a-In-Ga-O (cation ratio In:Ga = 2:1), In atom (bonded to 5 O; 3.88 Å from the defect) at an O vacancy holding two H (charge +2; as one H on metal and a hydroxyl; the missing O was bonded to 1 In and 2 Ga; nearest metals Ga at 2.0 Å, Ga at 2.1 Å, In at 2.4 Å, In at 3.0 Å and Ga at 3.7 Å) | LAK on r2SCAN geometries (remark: such values missed their lab check, which had only other elements; a learned potential made the glass) | C_Q(¹¹⁵In) 129 MHz
amorphous 3:1:1 indium-gallium-zinc oxide, In atom (bonded to 5 O; 3.74 Å from the defect) at an O vacancy with one H 3.9 Å away (charge -1; as H on metal; the missing O was bonded to 2 In and 1 Zn; the metals nearest to the vacant site are Ga at 1.1 Å, Zn at 1.8 Å, Zn at 2.0 Å, In at 3.3 Å and Zn at 3.4 Å) | LAK on r2SCAN geometries (remark: such values missed their lab check, which had only other elements; a learned potential made the glass; it may ionize in a larger cell; metals trap two of the electrons, and in HSE06 such forms are almost never as stable as charge +1) | C_Q(¹¹⁵In) 301 MHz
amorphous 3:2:1 indium-gallium-zinc oxide, In atom (bonded to 5 O; 3.95 Å from the defect) at an O vacancy holding one H (charge +1; as H on metal; the missing O was bonded to 3 In and 1 Ga; nearest metals In at 2.1 Å, In at 2.3 Å, In at 2.3 Å, Ga at 2.4 Å and Ga at 3.7 Å) | LAK on r2SCAN geometries (remark: such values missed their lab check, which had only other elements; a learned potential made the glass) | C_Q(¹¹⁵In) 90 MHz
a-In-Zn-O (cation ratio In:Zn = 5:1), In atom (bonded to 6 O and 1 H; to 6 O without the defect; 1.91 Å from the defect) at an O vacancy with one H 2.3 Å away (charge -1; as H on metal; the missing O was bonded to 1 In and 2 Zn; the metals nearest to the vacant site are Zn at 1.5 Å, Zn at 1.6 Å, In at 1.8 Å, In at 3.0 Å and In at 3.7 Å) | LAK on r2SCAN geometries (remark: such values missed their lab check, which had only other elements; a learned potential made the glass; it may ionize in a larger cell; metals trap two of the electrons, and in HSE06 such forms are almost never as stable as charge +1; the sign means little, as η is near 1) | C_Q(¹¹⁵In) 218 MHz
amorphous In-Zn oxide (In:Zn = 1:1), In atom (bonded to 5 O; 3.60 Å from the defect) at interstitial H (charge -1; as H on metal; nearest metals Zn at 1.6 Å, In at 2.0 Å, In at 2.7 Å, Zn at 2.7 Å and Zn at 2.8 Å) | r2SCAN meta-GGA (remark: such values missed their lab check, which had only other elements; a learned potential made the glass; usually not the lowest form at this charge; includes a lasting rearrangement of the glass) | C_Q(¹¹⁵In) -213 MHz | EFG tensor asymmetry 0.64
a-In-Ga-O (cation ratio In:Ga = 3:1), In atom (bonded to 6 O; to 5 O without the defect; 3.27 Å from the defect) at interstitial H (charge -1; as H on metal; nearest metals Ga at 1.6 Å, In at 2.4 Å, In at 3.1 Å, In at 3.3 Å and Ga at 3.6 Å) | HSE06 on r2SCAN geometries (remark: such values missed their lab check, which had only other elements; a learned potential made the glass; usually not the lowest form at this charge; includes a lasting rearrangement of the glass) | C_Q(¹¹⁵In) 293 MHz
amorphous In2O3, In atom (bonded to 5 O at 2.05 to 2.28 Å) (the lower in coupling of 2 such), defect-free, quenched sample 5 | HSE06 on r2SCAN geometries (remark: such values missed their lab check, which had only other elements; a learned potential made the glass) | C_Q(¹¹⁵In) -160 MHz
amorphous 10:1:1 indium-gallium-zinc oxide, In atom (bonded to 4 O; to 5 O without the defect; 3.34 Å from the defect) at an O vacancy (charge +2; the missing O was bonded to 2 In and 1 Zn; nearest metals In at 2.4 Å, Zn at 2.5 Å, In at 2.6 Å, In at 3.3 Å and In at 3.6 Å) | HSE06 on r2SCAN geometries (remark: such values missed their lab check, which had only other elements; a learned potential made the glass; the structure isn't a minimum in HSE06; includes a lasting rearrangement of the glass) | C_Q(¹¹⁵In) 212 MHz
amorphous In-Ga oxide (In:Ga = 1:1), In atom (bonded to 5 O; 3.62 Å from the defect) at interstitial H (charge +1; as a hydroxyl; nearest metals Ga at 2.4 Å, Ga at 2.5 Å, Ga at 2.5 Å, Ga at 2.6 Å and In at 3.2 Å) | HSE06 on r2SCAN geometries (remark: such values missed their lab check, which had only other elements; a learned potential made the glass) | C_Q(¹¹⁵In) 186 MHz
InGaZnO4 in a low-density amorphous state at 5.53 g/cm³, In atom (bonded to 5 O; 3.69 Å from the defect) at two interstitial H from a split H2 (charge 0; as one H on metal and a hydroxyl; the metals nearest to either H are Zn at 1.7 Å, Zn at 1.7 Å, Zn at 2.3 Å, Ga at 2.4 Å and Ga at 2.6 Å) | HSE06 on r2SCAN geometries (remark: such values missed their lab check, which had only other elements; a learned potential made the glass) | C_Q(¹¹⁵In) 169 MHz
amorphous In-Zn oxide (In:Zn = 2:1), In atom (neighbours O at 2.06, 2.10, 2.16 and 2.20 Å; H at 1.92 Å; nearest metal Zn at 2.93 Å; 1.92 Å from the defect) at an O vacancy holding one H (charge +1; as H on metal; the missing O was bonded to 3 In and 1 Zn; nearest metals In at 2.1 Å, Zn at 2.4 Å, In at 2.6 Å, In at 2.7 Å and In at 3.0 Å) | HSE06 on r2SCAN geometries (remark: such values missed their lab check, which had only other elements; a learned potential made the glass; includes a lasting rearrangement of the glass) | C_Q(¹¹⁵In) -189 MHz | EFG tensor asymmetry 0.75
amorphous 2:3:1 indium-gallium-zinc oxide, In atom (bonded to 5 O; 2.84 Å from the defect) at an O vacancy (charge 0; the missing O was bonded to 2 In, 1 Ga and 1 Zn; nearest metals In at 1.9 Å, Ga at 2.2 Å, Zn at 2.4 Å, In at 2.8 Å and Ga at 3.5 Å) | HSE06 on r2SCAN geometries (remark: such values missed their lab check, which had only other elements; a learned potential made the glass) | C_Q(¹¹⁵In) 199 MHz
amorphous 2:1:1 indium-gallium-zinc oxide, In atom (bonded to 5 O; to 6 O without the defect; 2.85 Å from the defect) at interstitial H (charge -1; as a hydroxyl; nearest metals In at 2.4 Å, Ga at 2.5 Å, In at 2.8 Å, In at 2.8 Å and In at 3.2 Å) | HSE06 on r2SCAN geometries (remark: such values missed their lab check, which had only other elements; a learned potential made the glass; it may ionize in a larger cell; metals trap two of the electrons, and in HSE06 such forms are almost never as stable as charge +1; includes a lasting rearrangement of the glass) | C_Q(¹¹⁵In) -285 MHz
amorphous 4:1:1 indium-gallium-zinc oxide, In atom (bonded to 5 O at 2.10 to 2.18 Å), defect-free, quenched sample 5 | r2SCAN meta-GGA (remark: such values missed their lab check, which had only other elements; a learned potential made the glass) | C_Q(¹¹⁵In) -164 MHz | EFG tensor asymmetry 0.89